Computed values

We ran DFT-PBEsol on V5Pd (P4/mmm, no. 123) (ε_biax = -0.8% in the (001) plane) and found that its N(E) within ~0.2 eV of EF is 1.109 states/eV per atom, its E_strained − E_unstrained is 1.662 meV per atom and its mean in-plane stress (negative in compression) is -2.184 GPa.